interstitial H near the interface of HfO2 on GaAs(110) (1.9 Å into the GaAs from interface 2, the lower (110) face of GaAs against HfO2, bonded to 1 As + 1 Ga at charge +1, bonded to 1 Ga at charge -1) was studied in TASK (remark: one site in one model; a metastable level in HSE06; its depth differs with its charge; the same calculation in HSE06 missed its lab check), where its transition level above valence band of GaAs (+1/0) equals 1.04 eV.
An In atom (bonded to 6 O; to 5 O without the defect; 3.02 Å from the defect) at an O vacancy with two H 3.5 and 4.1 Å away (charge 0; as two H on metals; the missing O was bonded to 1 In and 2 Ga; the metals nearest to the vacant site are Ga at 2.0 Å, In at 2.0 Å, Ga at 2.3 Å, In at 3.0 Å and In at 3.5 Å) in amorphous In-Ga oxide (In:Ga = 1:2) was studied in LAK on r²SCAN geometries (remark: such values missed their lab check, which had only other elements; a learned potential made the glass), where its quadrupole coupling C_Q of ¹¹⁵In equals -168 MHz.
Within optB88-vdW//rev-vdW-DF2, the reaction H2O* → OH* + H* on Mo(321) precovered with 2.4 (Cp) per nm² (1.67 nm² cell) (remark: the same calculation in rev-vdW-DF2 missed its lab check on clean surfaces' barriers; the layer rearranges into a lower form than its reference; the layer has a lower arrangement that the search missed) is found to have a reverse activation barrier from the separately adsorbed products of 2.12 eV.
Within HSE06 (relaxed in HSE06), H_i defect in amorphous In-Sn oxide, cation ratio In:Sn = 5:1 (155-atom sample no. 6, Fermi level at the conduction band minimum, against ½H2) (remark: a learned potential made the glass; not checked against measurements; includes a lasting rearrangement of the glass) is found to have a formation energy at the most stable site (charge -1, as a hydroxyl beside two trapped electrons) of 0.89 eV.
Within PBEsol on HSE06 geometries, a pair made of a silicon-for-gallium substitution and interstitial hydrogen (Si_Ga–H_i) in zinc-blende GaP in F-43m (charge +1, spin 1/2, about C3v symmetry, nucleus: P with 1 H at 1.62 Å and 3 Ga at 2.34 Å, with the most spin) (remark: this charge is never the stable one; the isotropic part lacks core polarization; in a test radical the isotropic part was over 25% off the all-electron value) is found to have an isotropic ³¹P hyperfine coupling a of 260 MHz and an axial ³¹P hyperfine coupling b (A∥ = a + 2b) of 137 MHz.
Within r2SCAN, an O atom (neighbours Ga at 1.89 Å (which has 3 O), Ga at 1.89 Å (4 O), Zn at 1.95 Å (4 O); 3.06 Å from the defect) at an O vacancy (charge 0; the missing O was bonded to 3 Ga; nearest metals Ga at 1.3 Å, Ga at 1.8 Å, Ga at 2.9 Å, Zn at 3.4 Å and Ga at 3.5 Å) in a-GaZnO (Ga:Zn = 2:1) (remark: such values missed their lab check; a learned potential made the glass; includes a lasting rearrangement of the glass) is found to have a quadrupole coupling C_Q of ¹⁷O of 3.97 MHz and a field-gradient asymmetry η of 0.23.
An Al atom (bonded to 1 F at 1.78 Å and 4 O at 1.79 to 2.04 Å; bonded to the added F; 2.8 Å into the amorphous Al2O3 from the interface) at a regular As-As bond with added F (charge -1; 0.2 Å into the In0.5Ga0.5As from the interface) in a stack of Al2O3 on In0.5Ga0.5As(001) (As-term.) was studied in HSE06 ΔSCF (remark: atoms' shifts narrowly missed their lab check; one small model of the interface; the alloy is an ordered stand-in; the passivant doesn't stay bonded at the defect; the frozen core made Al's shifts 12% off in test molecules), where its core-level Al 2p binding-energy shift (relative to the same atom without the defect) equals -0.47 eV.
A C atom (bonded to 3 H and C) of intact adsorbed acetic acid on bare 4H-SiC(11-20) (coverage 0.93 per nm²) was studied in r²SCAN on r²SCAN+rVV10 geometries (remark: at best metastable, as a reacted form is lower), where its Bader charge of C (ground state) equals 0.03 e, its Bader charge of C (with the core hole, counting its charge) equals -1.10 e and its adsorbate's gain of Bader electrons with the core hole (which overstates the charge transfer) equals 0.30.
Within DLPNO-CCSD(T)/CBS//B3LYP-D4 plus ωB97M-V/SMD solvation with no outer waters, the aqueous complexation reaction Pb(H3SiO4)(H2O)3⁺ + H3SiO4⁻ = Pb(H3SiO4)2(H2O)2⁰ + H2O (ligand, in any protonation state: silicate) (remark: the same calculation in ωB97M-V/SMD missed its lab check; the method's mean absolute error on like measurements is 9.5 log units) is found to have a log10 of the binding constant at 25 °C of 9.3.
Within PBEsol on rescaled r²SCAN geometries, a free-standing 1.19 nm thick (111) film of Au in Fm-3m (5 atomic layers, with 6.8 F atoms/nm² adsorbed in an ordered layer on the top face, 300 K, current along [10-1]) (remark: not checked against measurements) is found to have a ballistic conductance per width (Fermi level shifted by -0.2 eV) of 9.64 G₀/nm, a ballistic conductance per width (Fermi level shifted by -0.1 eV) of 9.62 G₀/nm, a ballistic conductance per width (Fermi level shifted by +0.1 eV) of 9.95 G₀/nm and a ballistic conductance per width (Fermi level shifted by +0.2 eV) of 9.96 G₀/nm.
An O atom (neighbours Ga at 1.82 Å (which has 4 O), Ga at 1.88 Å (4 O), In at 2.15 Å (5 O)) in a-InGaZnO (In:Ga:Zn = 1:2:1) (defect-free, quenched sample 7, 1 eV broadening, energy scale calibrated to ZnO's measured peak) was studied in r²SCAN with a full core hole (remark: such values missed their lab check; a learned potential made the glass), where its onset of the O K-edge absorption (where the cross-section reaches 0.25 Mb) equals 532.29 eV, its centroid of the O K-edge absorption (over 528 to 548 eV) equals 538.72 eV, its peak energy of the O K-edge absorption (1st of 4 peaks) equals 533.5 eV, its peak energy of the O K-edge absorption (2nd of 4 peaks) equals 537.2 eV, its peak energy of the O K-edge absorption (3rd of 4 peaks) equals 540.1 eV and its peak energy of the O K-edge absorption (4th of 4 peaks) equals 545.1 eV.
gaseous SnCl3Br (name: bromotrichlorotin) was studied in binary-encounter-Bethe (BEB) theory on G0W0 levels//ωB97X-D3(BJ) (remark: this method missed its lab check), where its peak total electron-impact ionization cross section equals 17.2 Å².
Within DD-PBE0 on HSE06 geometries, a sulfur-for-oxygen substitution (SO) in wurtzite ZnO (charge +1, spin 1/2, about C1 symmetry, nucleus: S with 4 Zn at 2.26 to 2.28 Å, part of the defect and with the most spin) (remark: this charge is never the stable one; not fully relaxed; probably depends on the cell's size; sensitive to the k-mesh; the isotropic part lacks core polarization) is found to have an isotropic ³³S hyperfine coupling a of 3.42 MHz and an axial ³³S hyperfine coupling b (A∥ = a + 2b) of 30.2 MHz.
the reaction cyclo[CH(Si)CHCHCHCH]* → (Cp)* + Si* on Si-terminated HfSi(210) (axes b < c < a) was studied in harmonic transition-state theory on optB88-vdW//rev-vdW-DF2 (remark: the same calculation in rev-vdW-DF2 missed its lab check on barriers; the barrier may be too low, as DFT didn't follow the whole path), where its log10 of the forward rate constant in s⁻¹ (200 °C) equals 10.6, its log10 of the forward rate constant in s⁻¹ (300 °C) equals 11.0, its log10 of the forward rate constant in s⁻¹ (400 °C) equals 11.4 and its log10 of the backward rate constant in s⁻¹ (300 °C, per site at unit coverages) equals 3.4.
Within r²SCAN on r²SCAN+rVV10 geometries, a surface O atom (bonded to Hf, and to Co of the adsorbate; accepting an H bond from O; 0.1 Å below the adsorbate-free surface's top heavy atom) beside the adsorbed product of the step O-H* + CoCp2 → O-Co(C5H5)* + CpH on (-111)-oriented monoclinic HfO2 after surface hydroxylation (2.3 × 10¹⁴ terminal and 2.3 × 10¹⁴ bridging OH groups/cm²) (coverage 0.76 per nm²) (remark: the product may have lower forms; less sure, as electrons probably drifted into a level that the hole pulls down) is found to have a Bader charge of O (with the core hole, counting its charge) of -0.73 e.
Within one-shot HSE06 on r²SCAN+rVV10 orbitals and geometries, a free-standing (11-20) film of 9 cation layers cut from hexagonal (P-3m1) La2O3 (indexed on a 3.9 × 3.9 × 6.1 Å cell, bare) (remark: not checked against measurements) is found to have a surface energy (mean of both faces) of 1.0 J/m² and an energy relative to the bulk hexagonal (P-3m1) phase of 298.9 meV per cation.